crystal; space group; functional; total magnetic moment per atom [μB per atom]
PbNiPdF6; Pc; r²SCAN+U; 0.00